Simulation summary

formula, symmetry, system, functional, remark, density of states within about 0.2 eV of the Fermi level [states/eV per atom]
Sn2GeSi, -, "(010) slab, thickness t ≈ 8 Å (ordered-cell indices), C substitution at the outermost Ge sites", LDA, doubtful, 0.354
RuNi, R-3m, "(10-10) surface, 3.7 Å film", PBEsol, -, 2.027